| formula | case | functional | formation energy with Fermi level at valence band top (charge +1) [eV] | formation energy with Fermi level at valence band top (charge 0) [eV] | formation energy with Fermi level at valence band top (charge -1) [eV] |
|---|---|---|---|---|---|
| sulvanite-type copper vanadium telluride | interstitial H atom, at the defect's most favorable μ limit | r2SCAN+rVV10 with HSE06 band edges | 1.30 | 1.85 | 2.46 |